Computed values

Task: estimate the DFT-r2SCAN result for a (10-10)-oriented hexagonal La3ZnAl3Si2 surface (P-62m) (18.7 Å thick layer).
Answer: ⟨dNN⟩ 2.808 angstrom, distance between the top and bottom atomic planes of the slab 17.77 angstrom and shortest interatomic distance 2.564 angstrom

Q: What does r2SCAN+rVV10 give for a (010)-oriented monoclinic Si surface (P2_1/m) (d_slab = 9.6 Å, hydrogen termination)?
A: The ionization potential is 5.1 eV.

Q: What does DFT-r2SCAN give for the (110) surface of GaGe2Bi (I-42d) (6.4 Å film)?
A: The computed energy band gap is 0.0 eV.

Task: estimate the PET-OMat-S (machine-learned potential) result for tetragonal LaAgMoWO8 (I-4).
Answer: volume per atom 15 Å^3/atom

Q: What does r2SCAN+D3(BJ) give for a (100)-oriented tetragonal ordered Mg0.2Cd0.8Se surface (I-4) (19.1 Å thick layer)?
A: The ionization potential is 5.8 eV.

Q: What does PBEsol+D3 give for a (001)-oriented monoclinic Au4Ag3In2 surface (C2/m) (8.4 Å thick layer)?
A: The work function is 4.5 eV.

Task: estimate the DFT-PBEsol result for a neutral Hf-site vacancy (v(Hf)) (site 3 of 3) in tetragonal Hf3Zr2VN6 (P4mm) (48-atom simulation cell) (remark: not the ground state; doubtful).
Answer: total magnetization of the cell 3.615 μ_B

Q: What does r2SCAN+D3(BJ)-ATM give for tetragonal La2YSn (P4/mmm)?
A: The density of electronic states g(E) within roughly 0.4 eV on either side of the Fermi level is 1.145 states/eV per atom.

Q: What does r2SCAN+rVV10 give for monoclinic CrPd2Au6 (C2/m) (remark: not the ground state)?
A: The magnetic moment per atom is 0.5 Bohr magnetons per atom.

Task: estimate the r2SCAN+D3(BJ)-ATM result for a neutral Sn interstitial (Sn(i)) in rhombohedral ZrTi6Sn4 (R-3m) (33-atom simulation cell).
Answer: density of electronic states g(E) within roughly 0.4 eV on either side of the Fermi level 0.850 states/eV per atom

Task: estimate the r2SCAN+D3(BJ) result for tetragonal NdOBr (P4/nmm).
Answer: magnetic moment per atom 1.0 Bohr magnetons per atom

Task: estimate the r2SCAN+SOC result for the (11-20) surface of Ag6Al (R-3) (7.6 Å film) (remark: doubtful: it includes the strain energy of another functional's geometry).
Answer: surface energy per unit area 1.1 J/m²

Task: estimate the rVV10 result for monoclinic PbMnBr4 (P2/m).
Answer: bulk modulus B 21 GPa

Task: estimate the DFT-PBEsol result for Al on a lattice site (AlFe) in γ-Fe (1 in every 27 substituted) (remark: doubtful).
Answer: density of electronic states g(E) within roughly 0.4 eV on either side of the Fermi level 1.373 states/eV per atom, spin polarization near the Fermi level 0.46 %, total magnetization of the cell 9.243 μ_B and maximum local spin moment 1.308 μ_B

Q: What does BEEF-vdW give for a neutral Ru-site vacancy (VRu) (9-fold site) in tetragonal Y3NbRu4 (P4/mmm) (32-atom supercell, referenced to the pure elements) (remark: doubtful: it includes the strain energy of another functional's geometry)?
A: The E_f is 1.9 eV.

Task: estimate the DFT-PBEsol result for Ta8Rh2GaSn (P422).
Answer: formation energy per atom -0.1 eV atom⁻¹